Simulation summary

diffusion of H along the Σ9 (221)[1-10] symmetric tilt grain boundary of fcc Rh / DFT (r2SCAN) (remark: this method missed its lab check) / interstitial H migration energy along [1-10] 0.11 eV / interstitial H migration energy along [11-4] 0.55 eV